| Formula | Symmetry | Functional | Formation energy [eV per atom] |
|---|---|---|---|
| Mg3BeSe4 | P-43m, No. 215 | HSE06 | -1.25 |
| LiMoF4 | P2/c, No. 13 | HSE06 | -2.69 |
| K2Fe2Cr3O9 | P2, No. 3 | r2SCAN+U | -2.04 |
| SbAs7 | P1, No. 1 | r²SCAN | 0.04 |
| Li2CoO2 | P-3m1, No. 164 | r²SCAN | -1.62 |
| K3TeF | Pm-3m, No. 221 | r2SCAN+rVV10 | -1.97 |
| BiMnAsO6 | P312, No. 149 | r2SCAN+U | -1.64 |
| Si3F10 | Cm, No. 8 | r2SCAN+D4 | -3.22 |
| NaBaAsO4 | P3m1, No. 156 | r²SCAN | -2.26 |
| K3Ni2Cl2F5 | I4/mmm, No. 139 | r2SCAN+U | -2.42 |
| Hg3(AsF6)2 | C2/m | r2SCAN+D4 | -2.01 |
| Th2Pt3Si | P-1, No. 2 | r²SCAN | -1.25 |